ScAgSiSn (Pmmm) by WC (remark: doubtful: it includes the strain energy of another functional's geometry) → enthalpy of formation -0.34 eV/atom
PoAlGaTe4 (I-4) by DFT-HSE06 → computed smallest direct gap 2.207 eV